Calculated properties

formula  system  functional  remark  core-level Al 2p3/2 binding-energy shift (relative to the substrate's own line) [eV]
clean α-Al$_{2}$O$_{3}$(0001) slab  surface Al atom (bonded to 3 O, and to N of the adsorbate; 0.3 Å above the adsorbate-free surface's top heavy atom) beside intact adsorbed SiH2(NEt2)2, surface coverage 0.73 nm⁻²  PBEsol ΔSCF on r²SCAN+rVV10 geometries  its lab check passed, but had no case like this; partly dissociated, with a bond stretched by over 18%  -0.76